First-principles data

amorphous-phase InGaZnO4, O atom (neighbours Ga at 1.83 Å (which has 4 O), Ga at 1.92 Å (4 O), In at 2.28 Å (4 O); 2.8 Å from the defect) at an O vacancy (charge 0; the missing O was bonded to 2 In and 2 Ga; nearest metals In at 1.6 Å, Ga at 2.0 Å, Ga at 2.4 Å, In at 2.6 Å and Zn at 2.9 Å) / r2SCAN with a full core hole (remark: such values missed their lab check; a learned potential made the glass) / change in oxygen K-edge X-ray absorption onset energy from that of the same atom without the defect -0.87 eV / O K-edge XAS centroid shift vs. the same atom in the defect-free structure -0.20 eV